According to the study of a defect (r2SCAN, against HSE06's band edges), interstitial Zn in LiNbO3-type zinc metastannate (R3c) has an E_form (mid-gap Fermi level, growth conditions favoring the defect) of -0.57 eV and an interstitial formation energy at mid-gap (elemental reference) of -1.04 eV.